DFT results

## HfTiNb2O8 (I-42m)
MACE-MPA-0 (machine-learned potential) results
E<sub>f</sub>: -2.95 eV/atom